DFT results

formula & system & theory & remark & result \\
\hline
non-crystalline In–Ga–Zn oxide with [In]:[Ga]:[Zn] = 3:1:1 & metal with a share of the trapped electrons at an O vacancy holding one H (charge -1; with two electrons trapped on metals) & LAK on r2SCAN geometries & such values missed their lab check; a learned potential made the glass; most sites may ionize in a larger cell; some sites aren't minima in HSE06; some sites include a lasting rearrangement of the glass; most sites are probably less stable than at charge +1 & ⁷¹Ga QCC magnitude (C_Q), avg. of 14 sites where the metal is Ga 19.7 MHz; lowest gallium-71 quadrupolar coupling magnitude C_Q across 14 sites where the atom is gallium 9.6 MHz; largest absolute ⁷¹Ga NQCC (C_Q) across 14 sites where that atom is Ga 36.3 MHz; ⁷¹Ga NMR C_Q magnitude spread (1σ, 14 sites where that atom is Ga) 7.2 MHz \\
amorphous ternary oxide containing indium and gallium in a mole ratio of 1 to 2 & metal with a share of the trapped electrons at an O vacancy holding one H (charge -1; with two electrons trapped on metals) & LAK on r2SCAN geometries & such values missed their lab check; a learned potential made the glass; some sites aren't minima in HSE06; some sites include a lasting rearrangement of the glass; most sites are probably less stable than at charge +1 & ⁷¹Ga QCC magnitude (C_Q), avg. of 17 sites where the metal is Ga 24.5 MHz; lowest gallium-71 quadrupolar coupling magnitude C_Q across 17 sites where the atom is gallium 13.7 MHz; largest absolute ⁷¹Ga NQCC (C_Q) across 17 sites where that atom is Ga 44.9 MHz; ⁷¹Ga NMR C_Q magnitude spread (1σ, 17 sites where that atom is Ga) 9.7 MHz \\
non-crystalline In–Ga–Zn oxide with [In]:[Ga]:[Zn] = 1:4:1 & nearest metal to an H on metal at an O vacancy holding one H (charge +1) & LAK on r2SCAN geometries & such values missed their lab check; a learned potential made the glass & ⁷¹Ga QCC magnitude (C_Q), avg. of 21 sites where the metal is Ga 21.2 MHz; lowest gallium-71 quadrupolar coupling magnitude C_Q across 21 sites where the atom is gallium 11.0 MHz; largest absolute ⁷¹Ga NQCC (C_Q) across 21 sites where that atom is Ga 28.3 MHz; ⁷¹Ga NMR C_Q magnitude spread (1σ, 21 sites where that atom is Ga) 5.0 MHz; mean absolute ⁷¹Ga quadrupolar coupling constant C_Q for the 14 GaO_3H_1 sites 22.4 MHz; mean absolute ⁷¹Ga quadrupolar coupling constant C_Q for the 7 GaO_4H_1 sites 18.7 MHz \\
amorphous ternary oxide containing indium and gallium in a mole ratio of 3 to 1 & metal atom (of those within 4 Å) whose 1s level changes most at interstitial H (charge +1) & LAK on r2SCAN geometries & such values missed their lab check; a learned potential made the glass; some sites aren't minima in HSE06; some sites include a lasting rearrangement of the glass & ⁷¹Ga QCC magnitude (C_Q), avg. of 8 sites where the metal is Ga 18.7 MHz; lowest gallium-71 quadrupolar coupling magnitude C_Q across 8 sites where the atom is gallium 12.9 MHz; largest absolute ⁷¹Ga NQCC (C_Q) across 8 sites where that atom is Ga 26.5 MHz; ⁷¹Ga NMR C_Q magnitude spread (1σ, 8 sites where that atom is Ga) 4.6 MHz; mean magnitude of the ⁷¹Ga quadrupole coupling constant C_Q over the 4 sites bonded to 4 O 21.0 MHz; mean magnitude of the ⁷¹Ga quadrupole coupling constant C_Q over the 3 sites bonded to 5 O 16.5 MHz \\
low-density a-InGaZnO$_4$ (ρ = 5.24 g/cm³) & metal atom (of those within 4 Å) whose 1s level changes most at interstitial H (charge +1) & HSE06 on r2SCAN geometries & such values missed their lab check; a learned potential made the glass; some sites aren't minima in HSE06; some sites include a lasting rearrangement of the glass & ⁷¹Ga QCC magnitude (C_Q), avg. of 13 sites where the metal is Ga 16.4 MHz; lowest gallium-71 quadrupolar coupling magnitude C_Q across 13 sites where the atom is gallium 7.4 MHz; largest absolute ⁷¹Ga NQCC (C_Q) across 13 sites where that atom is Ga 29.3 MHz; ⁷¹Ga NMR C_Q magnitude spread (1σ, 13 sites where that atom is Ga) 6.1 MHz \\
non-crystalline In–Ga–Zn oxide with [In]:[Ga]:[Zn] = 2:1:2 & nearest metal to an H on metal at an O vacancy holding one H (charge +1) & HSE06 on r2SCAN geometries & such values missed their lab check; a learned potential made the glass; some sites include a lasting rearrangement of the glass & largest absolute ⁷¹Ga NQCC (C_Q) across 9 sites where that atom is Ga 26.6 MHz; ⁷¹Ga NMR C_Q magnitude spread (1σ, 9 sites where that atom is Ga) 7.0 MHz \\
non-crystalline In–Ga–Zn oxide with [In]:[Ga]:[Zn] = 1:1:4 & metal atom (of those within 4 Å) whose 1s level changes most at interstitial H (charge +1) & LAK on r2SCAN geometries & such values missed their lab check; a learned potential made the glass; some sites include a lasting rearrangement of the glass & largest absolute ⁷¹Ga NQCC (C_Q) across 4 sites where that atom is Ga 23.0 MHz; ⁷¹Ga NMR C_Q magnitude spread (1σ, 4 sites where that atom is Ga) 6.4 MHz \\